DFT results

Crystal	Symmetry	Case	Functional	Result
strontium zinc beryllium oxide SrZnBeO3	Cc, #9	-	r2SCAN	magnetic moment per atom 0.00 μB/atom
ZnSe2O5	Pbcn	-	HSE06	computed minimum vertical gap between the valence and conduction bands 4.40 eV; computed E_g^SOC 4.40 eV
Pb4PtIr3O14	Pmna	neutral O vacancy	r2SCAN	total magnetic moment difference (cell with one vacancy minus perfect cell) 0.00 Bohr magnetons
Ni2IrPt5Si8H	Cm, #8	ISPIN = 1	r2SCAN	formation energy per atom -0.56 eV/atom